Calculated properties

LDA gives trigonal Ge8SiC7 [P3m1] (at 1 GPa) a density of states within about 0.4 eV of the Fermi level of 0.235 states/eV per atom.
PBEsol predicts that Ni5CuP [P4/mmm] has a density of states within about 0.2 eV of the Fermi level of 1.016 states/eV per atom.
rev-vdW-DF2 gives orthorhombic elemental chlorine [Cmce] a lowest optical phonon at the zone centre (negative if imaginary) of 36.60 cm⁻¹.
HSE06 gives La4ZnNi3O10 [P-1] a computed band gap of 2.71 eV.
SevenNet-l3i5 (machine-learned potential) gives GeSi8C [R3m] (-3% uniaxial strain along [11-20]) a volume of 18.5 Å³/atom.
HSE06 predicts that rhombohedral Sn6AuAg2Ni3Pd3 [R3] has a volume of 18.0 Å³/atom.
LDA gives hexagonal LaSH [P-6m2] a bulk modulus of 92 GPa.
SevenNet-0 (machine-learned potential) gives tetragonal CuNi3Fe2 [P4/mmm] a lowest optical phonon at the zone centre (negative if imaginary) of 70.00 cm⁻¹.